tetragonal As4 Bi1 P2 Pd8 Sb1 Sr4 (space group I4mm, no. 107) by DFT (PBEsol) (remark: doubtful: it includes the strain energy of another functional's geometry) => energy relative to the composition-weighted average of Sr2Pd4As2SbP and Sr2Pd4As2BiP in their P4mm forms 1.213 meV atom⁻¹